Computed values

Task: estimate the r2SCAN result for TaMo2Si6 (C222).
Answer: electrons per atom (filled shells, Ta 5d) 4.6, band centre from the Fermi level (filled shells, Ta 5d) -3.23 eV, electrons per atom (filled shells, Mo 4d) 5.7, band centre from the Fermi level (filled shells, Mo 4d) -3.23 eV, electrons per atom (filled shells, Si 3p) 2.6 and band centre from the Fermi level (filled shells, Si 3p) -4.96 eV

Q: What does r2SCAN+rVV10 give for C8H7CoNO5 (P-1)?
A: The elastic constant (C44) is 22.5 GPa, the elastic constant (C55) is 19.9 GPa, the elastic constant (C66) is 16.9 GPa, the elastic constant (C14) is -0.1 GPa, the elastic constant (C15) is 5.5 GPa and the elastic constant (C16) is 18.1 GPa.

Task: estimate the r2SCAN result for LaPdCuP$_{2}$ (No. 119).
Answer: states at the Fermi level per eV per atom of its element (La 5d) 0.46, states at the Fermi level per eV per atom of its element (La 4f) 0.12, states at the Fermi level per eV per atom of its element (Pd 4d) 0.18, states at the Fermi level per eV per atom of its element (Cu 3d) 0.073 and states at the Fermi level per eV per atom of its element (P 3p) 0.23

Q: What does r2SCAN give for InGa2Sn4 (Cmmm)?
A: The states at Fermi level with spin-orbit coupling is 0.48 per eV per atom.

Task: estimate the r2SCAN shifted to the HSE06 gap result for Ca$_{2}$VO$_{3}$(AsO$_{4}$) (No. 8).
Answer: onset of direct absorption at 1 per μm 5.40 eV, theoretical onset above band gap 0.12 eV, onset of direct absorption at 10 per μm 5.47 eV, direct absorption at 589 nm 0.00 per μm and efficiency of an ideal solar cell 0.5 μm thick by direct absorption 0.0 %

Task: estimate the r2SCAN result for Cr$_{2}$RuIr$_{5}$ (No. 38).
Answer: states at Fermi level with spin-orbit coupling 0.69 per eV per atom and cohesive energy with spin-orbit coupling 5.82 eV/atom

Q: What does r2SCAN give for La$_{2}$RhPt$_{3}$Al$_{4}$ (No. 115)?
A: The field gradient Vzz (La) is 5.06 ×10²¹ V/m², the field gradient's asymmetry (La) is 0.58, the quadrupole coupling size (La) is 25.2 MHz, the highest NQR line (La) is 5.21 MHz, the field gradient Vzz (Rh) is 4.38 ×10²¹ V/m² and the field gradient's asymmetry (Rh) is 0.00.

Task: estimate the r2SCAN+rVV10 shifted to the HSE06 gap result for CaGa$_{4}$Se$_{7}$ (No. 31).
Answer: refractive index at 589 nm (along a) 2.72, refractive index at 589 nm (along b) 2.61 and refractive index at 589 nm (along c) 2.63

Q: What does r2SCAN+U+rVV10 give for CuMn$_{2}$Cl$_{6}$ (No. 12)?
A: The net moment is 0.00 μB/atom.

Task: estimate the r2SCAN result for MgMnN2 (R-3m).
Answer: distance to the next valence band of its spin 0.00 eV

Task: estimate the r2SCAN result for RbNa2ZrF8 (P2/m).
Answer: electron mass (at 5° from the normal to the ab plane) 18 m_e and electron mass (at 5° from a) 48 m_e

Q: What does r2SCAN shifted to the HSE06 gap give for elpasolite K2NaScF6 (Fm-3m)?
A: The refractive index at long wavelengths is 1.43, the electronic permittivity is 2.04, the refractive index at 589 nm is 1.43, the Abbe number is 89, the onset of direct absorption at 1 per μm is 9.25 eV and the theoretical onset above band gap is 0.08 eV.